DFT results

r2SCAN meta-GGA predicts that Sr2LuYAl2Ti2O12 (P1) has a ΔHf of -3.50 eV per atom.